First-principles data

With DFT-r2SCAN, we obtain for MgRh2Sb (space group Fm-3m) a volume of 16 Å³/atom.